Calculated properties

Crystal & Space group & Case & Theory & Remark & Result \\
\hline
ZnAsP & No. 24 & - & r2SCANh & - & total magnetic moment per atom 0.00 μB per atom \\
Ba2Ir3O8 & C2/m & - & DFT (r2SCAN) & - & shear modulus μ 34 GPa; Young's modulus 94 GPa \\
rubidium bromide RbBr4 & No. 1 & - & G0W0@r2SCAN & - & theoretical minimum direct gap minus fundamental gap from G0W0, excluding exciton binding 0.03 eV \\
PbI2Cl2 & C2/c & (10-1) surface & r2SCAN+rVV10 & perhaps lowered by a distortion & surface energy per unit area 0.13 J/m2 \\